Calculated properties

Within r²SCAN+rVV10, Dy$_{3}$PbC (Pm$\bar{3}$m) is found to have a formation energy of -0.7 eV/atom.

Within DFT-PBE, LiScIr2 (Fm-3m) is found to have a volume of 15 Å³/atom.

Within HSEsol, CuAlSnSe$_{4}$ (I$\bar{4}$) is found to have a formation energy of -0.6 eV/atom.

Within DFT-PBEsol, RaBa$_{3}$Ta$_{2}$O$_{9}$ (P3) is found to have a volume of 17 Å³/atom.

Ag4Zr2Si3O12 (R-3c) was studied in DFT-r2SCAN, where its density equals 5.31 g/cm³ and its cohesive energy equals 5.73 eV/atom.

Sr$_{3}$Cr$_{2}$O$_{5}$ (Immm) was studied in DFT-r2SCAN, where its density equals 5.20 g/cm³ and its cohesive energy equals 5.28 eV/atom.

Within DFT-r2SCAN, Sr$_{2}$CaAl$_{3}$Si$_{3}$ (P$\bar{6}$2m) is found to have a volume of 24 Å³/atom.

Within r²SCAN+rVV10, Ca$_{6}$N (P$\bar{3}$m1) is found to have a formation energy of -0.4 eV/atom.

orthorhombic cobalt ditelluride was studied in DFT-r2SCAN, where its magnetic moment equals 0.3 μB/atom.

Mo$_{2}$CH (P6$_{3}$/mmc) (non-spin-polarized) was studied in DFT-r2SCAN, where its density equals 8.78 g/cm³, its cohesive energy equals 5.24 eV/atom and its states at Fermi level equals 0.57 per eV per atom.

Within DFT-r2SCAN, LuHfTi$_{2}$Ge$_{2}$ (P4/nmm) is found to have a formation energy of -0.7 eV/atom.

NiVO3 (Cmcm) was studied in r²SCAN+U, where its volume equals 14 Å³/atom.